DFT results

crystal	method	remark	separation work [J m-2]
Pd3P2S8(0001) (P-3m1) covered by PrB6(111) (Pm-3m)	r2SCAN+rVV10	this method failed a lab check: work of separation	0.173